LaBiFe2O6 (R3) (-1.5% biaxial strain in the (11-20) plane) was studied in GGA-PBE, where its hole effective mass (harmonic mean over directions) equals 2.066 m_e, its largest atomic spin magnetic moment equals 3.674 μB, its strain energy equals 3.472 meV atom⁻¹ and its avg. in-plane stress (+ = tension) equals -2.821 GPa.

Within LDA, PbCdSe2 (No. 166) (+3% biaxial strain in (0001), no Poisson relaxation) (remark: doubtful: the gap is so narrow that the bands may be inverted) is found to have a hole effective mass (harmonic mean over directions) of 0.253 m_e.

TaNbV2O10 (No. 6) (-2% uniaxial deformation along [010]) was studied in GGA-PBE, where its hole effective mass (harmonic mean over directions) equals 2.979 m_e, its strain energy equals 3.413 meV atom⁻¹ and its uniaxial stress (tension positive) equals -3.979 GPa.

Within GLLB-SC, PbZn5SeTe5 (No. 156) is found to have a hole effective mass (harmonic mean over directions) of 0.317 m_e.

Within PBE+D3(BJ), cassiterite (tin(IV) oxide) (+1.6% (001) biaxial strain) is found to have a hole effective mass (harmonic mean over directions) of 1.476 m_e, a strain energy of 4.947 meV atom⁻¹ and an avg. in-plane stress (+ = tension) of 4.199 GPa.

Within GGA-PBE, InAl3P4 (P3m1) is found to have a hole effective mass (harmonic mean over directions) of 0.365 m_e.

Within GGA-PBEsol, Mg3Cd2Zn3Te8 (No. 35) is found to have a hole effective mass (harmonic mean over directions) of 0.263 m_e.

Within r2SCAN+SOC, cubic perovskite lead metastannate (No. 221) (remark: doubtful) is found to have a hole effective mass (harmonic mean over directions) of 1.386 m_e.